Compound & Symmetry & Method & Result \\
\hline
Y2Rh2Sn3 & C2/m & DFT (r2SCAN) & average volume of yttrium atoms by Bader partitioning 16.4 Å³; average volume of rhodium atoms by Bader partitioning 23.4 Å³; average volume of tin atoms by Bader partitioning 24.0 Å³ \\
ZnSnAsP & I2$_1$2$_1$2$_1$, #24 & DFT (r2SCAN) & average volume of zinc atoms by Bader partitioning 15.5 Å³; average volume of tin atoms by Bader partitioning 23.4 Å³; average volume of arsenic atoms by Bader partitioning 29.2 Å³; average volume of phosphorus atoms by Bader partitioning 27.5 Å³ \\
rubidium nickel palladium fluoride (Rb$_2$Ni$_3$PdF$_{12}$) & R$\bar{3}$m, #166 & r²SCAN+U & average volume of rubidium atoms by Bader partitioning 29.3 Å³; average volume of nickel atoms by Bader partitioning 8.6 Å³; average volume of palladium atoms by Bader partitioning 10.6 Å³; average volume of fluorine atoms by Bader partitioning 14.5 Å³ \\
Y5Au4Zn & P4/mmm & DFT (r2SCAN) & average volume of yttrium atoms by Bader partitioning 16.0 Å³; average volume of gold atoms by Bader partitioning 30.7 Å³; average volume of zinc atoms by Bader partitioning 26.7 Å³ \\
Pr$_2$OSe$_2$ & P2$_1$/c, #14 & DFT (r2SCAN) & average volume of praseodymium atoms by Bader partitioning 19.6 Å³; average volume of oxygen atoms by Bader partitioning 14.5 Å³; average volume of selenium atoms by Bader partitioning 33.4 Å³ \\
intermetallic Sr$_2$Zn$_3$Al$_5$ & Ibam, #72 & DFT (r2SCAN) & average volume of strontium atoms by Bader partitioning 19.1 Å³; average volume of zinc atoms by Bader partitioning 24.9 Å³; average volume of aluminum atoms by Bader partitioning 19.0 Å³ \\
Fe3O2(BO3) & Pbam & r²SCAN+U & average volume of iron atoms by Bader partitioning 8.8 Å³; average volume of boron atoms by Bader partitioning 1.6 Å³; average volume of oxygen atoms by Bader partitioning 12.4 Å³ \\
intermetallic La$_6$In$_5$Sn & Immm, #71 & DFT (r2SCAN) & average volume of lanthanum atoms by Bader partitioning 26.2 Å³; average volume of indium atoms by Bader partitioning 35.2 Å³; average volume of tin atoms by Bader partitioning 37.9 Å³ \\